r²SCAN+rVV10 run on Ta₃CSe₃ (R-3) finished: λ at the reflectance dip = 580 nm, reflectance R(λ_dip) = 40 %
r2SCAN run on Ca₂AlGe (calcium aluminum germanide) (Amm2) finished: λ at the reflectance dip = 500 nm, reflectance R(λ_dip) = 36 %
r2SCAN run on intermetallic HfPd₂Au (P4/mmm) finished: λ at the reflectance dip = 520 nm, reflectance R(λ_dip) = 44 %
r2SCAN run on intermetallic Sc₂Fe₃Ir (P6₃/mmc) finished: λ at the reflectance dip = 450 nm, reflectance R(λ_dip) = 48 %
r2SCAN run on La2IrCu (Amm2) finished: λ at the reflectance dip = 420 nm, reflectance R(λ_dip) = 50 %
r2SCAN run on intermetallic MgHfPd₂Ga₂ (P-3m1) finished: λ at the reflectance dip = 530 nm, reflectance R(λ_dip) = 42 %
r2SCAN run on L21 GaCu₂Sc finished: λ at the reflectance dip = 420 nm, reflectance R(λ_dip) = 38 %
r2SCAN run on intermetallic Mn₂Fe₇ (P-3m1) finished: λ at the reflectance dip = 450 nm, reflectance R(λ_dip) = 45 %
r2SCAN run on intermetallic SrMgPdSn₂ (P4/nmm) finished: λ at the reflectance dip = 410 nm, reflectance R(λ_dip) = 38 %
r2SCAN run on intermetallic PdCuAl₂ (P4/mmm) finished: λ at the reflectance dip = 700 nm, reflectance R(λ_dip) = 55 %
r2SCAN run on intermetallic Sc₆PdCu₅ (Cmmm) finished: λ at the reflectance dip = 470 nm, reflectance R(λ_dip) = 25 %
r2SCAN run on V4Ru5Si (P4/mmm) finished: λ at the reflectance dip = 730 nm, reflectance R(λ_dip) = 56 %